Simulation summary

r2SCAN gives Cd substituting for Ga at an a-type threading edge dislocation (TED) in hexagonal gallium mononitride in P6_3mc (Burgers vector 1/3⟨11-20⟩, line along [0001], glide plane (1-100), core structure: 8 ring, one defect per 10.4 Å of line) a shortest interatomic distance from Cd in the bulk crystal (charge state -1) of 2.18 Å and a Löwdin charge of Cd in the bulk, charge state -1 of 1.54 e.
r2SCAN gives an extra Cd atom in porous organosilicate glass (SiCOH) with two methyl groups to three Si (charge +2, mean over cells' lowest sites) (remark: this method missed its lab check; the glass is a bond-switching model) a d_NN of Cd of 2.25 Å.